First-principles data

splitting of surface-bound H2O into adsorbed OH and one hydrogen adatom on the silicon-terminated (112) face of tetragonal WSi2 precovered with 14.5 oxygen atoms per square nanometer, simulation cell of 1.24 nm² in the surface plane / RPBE//rev-vdW-DF2 (remark: not checked against measurements; the surface itself rearranges; the layer rearranges into a higher form than its reference, and a lower one may exist; the layer rearranges into a lower form than its reference; the layer has a lower arrangement that the search missed; may include a further rebuilding of the surface) / energy of reaction with all species adsorbed separately: -1.16 eV
amorphous Ga2O3, reaction Ga-O + NH3 → Ga-NH2 + H-O of one molecule with one Ga-O bond, at one 1.79 Å bond picked for a low transition state and for a low product, with the attacked Ga bonded to 4 O, and the leaving O to 2 Ga at an angle of 103° to the bond / r2SCAN+rVV10 (remark: not checked against measurements; a learned potential made the glass; other bonds change too; the search is unsure in glasses with a metal; includes a lasting rearrangement of the glass) / energy of the pre-reaction complex relative to the gas-phase molecule and the bare glass: -1.17 eV